At the rev-vdW-DF2 level, the elementary step CH₂NH₂* → CHNH₂* + H* on the Si-terminated (210) surface of TiSi (cell with b < c < a) (remark: not checked against measurements) shows a reaction energy E_rxn, non-interacting separate adsorbates of -0.16 eV.
At the rev-vdW-DF2//r2SCAN+rVV10 level, the reaction O-H* + MoCl5 → O-MoCl4* + HCl at a full inhibitor layer of hexafluoroacetylacetone (enol) (bound by Hhfac + OH* → C5HO2F6* + H2O; 2.7 per nm²), less one molecule per cell, on amorphous Al₂O₃ with 7.2 OH/nm² (1.11 nm² cell) (remark: not checked against measurements; one patch of a glass that a learned potential made; the slab has a lower form) shows an ETS − E(separated reactants) of 0.05 eV, an Ea from the adsorbed state of 0.62 eV, a change in transition-state energy on inhibition, inhibited minus uninhibited, most favourable site on each surface of 1.06 eV, a reaction energy to the adsorbed products, relative to the separated reactants of 0.01 eV and an overall energy change of reaction from isolated reactants to isolated products of -0.29 eV.
According to PBEsol, an Al dopant on a Si site (Al_Si) in beta-Si₃N₄ (P6₃/m) (charge -1) (remark: its small supercell probably lowers the symmetry) has a distance between Al and its 3 nearest N neighbours of 1.83 Å, an Al–N bond-stretching stiffness for each of the 3 N atoms closest to Al of 12.7 eV/Å², an Al–N distance (4th nearest N atom) of 1.84 Å and a k_stretch(Al–N) for the 4th nearest N of 12.2 eV/Å².
At the PBE0-D3(BJ) on r2SCAN+rVV10 geometries level, one CO2 molecule in non-crystalline SiO₂ of normal mass density from a bond-switching simulation (at one cell's bottleneck, in a ring of 7 Si and 7 O atoms, centred 2.5 Å from the nearest atom of the undisturbed glass, closest contact O to O 2.49 Å) (remark: not checked against measurements; the glass is a bond-switching model) shows a bottleneck energy of the easiest permeation path through the glass, relative to the permeant in vacuum of 0.65 eV and an energy barrier for diffusion along the easiest path through the glass (highest point minus lowest-energy site) of 1.11 eV.
According to HSE06 on r2SCAN geometries, an H atom (neighbours Zn at 1.86 Å (which has 3 O), In at 2.09 Å (5 O); nearest O at 2.67 and 2.71 Å; H at 0.930 Å) at an O vacancy holding two H (charge +1; as H2; the missing O was bonded to 2 In, 1 Ga and 1 Zn; nearest metals Zn at 2.3 Å, In at 2.3 Å, In at 2.5 Å, Ga at 2.5 Å and In at 3.3 Å) in amorphous InGaZnO_x (In/Ga/Zn molar ratio 1/2/1) (remark: a learned potential made the glass; this form is never the stable one in HSE06) has a s-projected atomic spin population (PAW sphere) of 0.056 electrons.
At the r2SCAN level, a Zn atom (bonded to 4 O; 3.61 Å from the defect) at an O vacancy holding one H (charge -1; as H on metal; the missing O was bonded to 1 In, 1 Ga and 1 Zn; nearest metals In at 1.8 Å, Zn at 1.9 Å, Ga at 2.1 Å, In at 2.7 Å and In at 3.5 Å) in amorphous InGaZnO₄ (a-InGaZnO₄) (remark: not checked against measurements; a learned potential made the glass; it may ionize in a larger cell; metals trap two of the electrons, and in HSE06 such forms are almost never as stable as charge +1; without the cell's charged background, about 0.2 eV higher per unit of positive charge; with the core hole its sign may differ) shows a Zn 1s binding energy shift in the initial-state approximation, relative to the Zn mean in the pristine film of -0.57 eV and an initial-state zinc 1s core-electron binding energy minus that of the same atom without the defect of -0.05 eV.
According to r2SCAN+rVV10, polar o-HfO₂ with 3.12% of the cations replaced by Ca and 1.56% of the O sites left vacant as compensation ((111) film at +2% biaxial strain, one quasi-random Hf31CaO63 cell) has an ECN(Ca) of 6.0, a d_mean(Ca), bond length of 2.313 Å, an ECN(Hf) of 6.6, a d_mean(Hf), bond length of 2.137 Å, an ECN(O) of 3.4 and a d_mean(O), bond length of 2.140 Å.
At the r2SCAN on HSE06 geometries level, a complex of an As-site vacancy and H at an interstitial site (V_As–Hᵢ) in zincblende GaAs (charge +1, spin 1/2, about Cs symmetry, nucleus: As with 4 Ga at 2.45 Å, 6.22 Å from the atom with the most spin) (remark: this charge is never the stable one; the isotropic part lacks core polarization; in a test radical the isotropic part was over 25% off the all-electron value) shows a ⁷⁵As isotropic hfcc of 55.5 MHz and an axial hyperfine interaction parameter b for ⁷⁵As (where A∥ = a + 2b) of 5.78 MHz.
According to ωB97X-D3(BJ), gaseous ZnFI⁻ (doublet, anion of: fluoroiodozinc) has a net atomic charge of zinc in the Hirshfeld scheme of 0.02 e, a net atomic charge of fluorine in the Hirshfeld scheme of -0.49 e, a net atomic charge of iodine in the Hirshfeld scheme of -0.53 e, an unpaired spin population on zinc from Hirshfeld analysis of 0.78, an unpaired spin population on fluorine from Hirshfeld analysis of 0.06 and an unpaired spin population on iodine from Hirshfeld analysis of 0.15.
At the PBEsol on r2SCAN geometries level, the recoil ejection of F from the surface of Si(100)-(2×1), with one H on each dimer atom, then modified (added HF: 0.8 per nm²) (kick along the outward normal to the F atom, which has 1 F-Si bond to the surface and is outermost, 1.18 nm² cell at 0 K) (remark: the same calculation in r2SCAN missed its lab check on differences between elements' cohesive energies) shows a rigid dissociation energy for loss of neutral F (no atoms relaxed) of 6.33 eV.
At the harmonic transition-state theory on r2SCAN+rVV10//rev-vdW-DF2 level, SiH₃OC(CH₃)(CHC(CH₃)(O))* → acac* + SiH₃* on Mo(110) (acac: acetylacetonate) (remark: the same calculation in rev-vdW-DF2 missed its lab check on barriers; it probably has a faster way to split) shows a log10(k_rev/s⁻¹) at 300 °C, per site at unit coverages of 4.1 and a reactive sticking coefficient at 300 °C (log10) of 0.0.
At the optB88-vdW//rev-vdW-DF2 level, c-[CH(O)CHCH₂CH₂CHCH]* + O* → c-[CH(O)CHCH₂CHCHCH]* + OH* on Ir(111) (remark: the same calculation in rev-vdW-DF2 missed its lab check; a lower path, on which other bonds change too, may exist) shows an activation energy relative to the separately adsorbed reactants of 1.20 eV.